Calculated properties

monoclinic Pd8SbSe2 [C2/m, no. 12] | HISS | computed energy band gap: 0.00 eV
SnZnTe2 [P63mc], sheet, 1 layer | DFT (r2SCAN) | computed energy band gap: 1.18 eV
LaSnSbO6 [P312], (11-20) surface, 5.3 Å film | hybrid DFT (HSE06) | computed energy band gap: 3.99 eV
AlIrMo, (001) surface slab, film thickness ca. 11 Å, Miller–Bravais indices {10-10} in the underlying hexagonal lattice | rev-vdW-DF2 | computed energy band gap: 0.00 eV
K2NaCrF6 [Fm-3m], (110) surface, 8.8 Å film | hybrid DFT (HSE06) | computed energy band gap: 5.08 eV
(100) orthorhombic BiAgSF2 surface [Cmcm, no. 63], 5.7-Å-thick slab | DFT (PBEsol) | computed energy band gap: 2.35 eV
hexagonal WNb2HfN4 [P-6m2, no. 187] | HSEsol | computed energy band gap: 0.00 eV
Sn2CaTe3, (001) surface slab, slab thickness ca. 13 Å, Miller indices {110} in the underlying cubic lattice, Se substitution at the outermost Te positions | HLE16 | computed energy band gap: 1.25 eV
Ca2Pd2Bi [C2/c], (010) surface, 8.5 Å film | hybrid DFT (HSE06) | computed energy band gap: 0.00 eV
Sc2Sb, (101) film, about 7 Å thick, with Cu for the outermost Sc | hybrid DFT (HSE06) | computed energy band gap: 0.00 eV
(100) monoclinic Pd5V2 surface [C2/c, no. 15], 12.1-Å-thick slab | DFT (PBEsol) | computed energy band gap: 0.00 eV
monoclinic Zn4Mg2SeS4Te [Cm, no. 8] | hybrid DFT (HSE06) | computed energy band gap: 2.15 eV